Compound, Space group, Case, Method, Remark, Surface energy σ [J/m²], observed
rock-salt PbTe(001), Fm-3m, 6.4 Å slab, PBEsol, -, 0.19, -
ordered W0.75Mo0.25(010), Cmmm, 6.7 Å slab, PET-OMat-S (machine-learned potential), -, 3.12, -
Be2Cd3S4Te(100), I-4m2, 7.7 Å slab, PET-OMAD-S (machine-learned potential), -, 0.32, -
stishovite (O2Si), -, "(110) surface plane, 11.9 Å slab", SevenNet-l3i5 (machine-learned potential), -, 1.12, "O2Si (amorphous): mean surface energy = 0.259 J/m² (296 K, heat of solution)"
Au3Cu(110), P4/mmm, 6.1 Å slab, PET-OMAD-S (machine-learned potential), -, 1.33, -
FeNi3(100), I4/mmm, 7.1 Å slab, PBE, -, 2.28, -
CoSSb(001), P213, 5.8 Å slab, SevenNet-l3i5 (machine-learned potential), -, 0.66, -
ordered Hf0.5Ti0.5O2(100), I-4m2, 7.8 Å slab, PBEsol, -, 0.77, -
Hf2Ag, I4/mmm, "(001) surface, 11.8 Å film", PBEsol, -, 2.98, -
B2NP(11-20), R3m, 10.2 Å slab, MS2, doubtful: it includes the strain energy of another functional's geometry, 0.47, -
ordered PbS0.5Se0.5(11-20), P3m1, 10.1 Å slab, PBE+rVV10L, doubtful: it includes the strain energy of another functional's geometry, 0.21, -
hcp Ru(10-10), -, 9.3 Å slab, PW91, doubtful: it includes the strain energy of another functional's geometry, 3.11, -